Computed values

Within HSE06 on r2SCAN+rVV10 geometries, h-BN-like Al₀.₇₅Sc₀.₂₅N with 12.5% Hf and 4.17% compensating vacancies on the cation sublattice, constrained to be planar (unstressed, disorder represented by a single Al₂₈Sc₁₂Hf₆N₄₈ quasirandom cell) (remark: not checked against measurements) is found to have a highest filled level relative to the wurtzite phase's (aligned at the anions) of 0.59 eV and a lowest empty level relative to the wurtzite phase's (aligned at the anions) of -0.24 eV.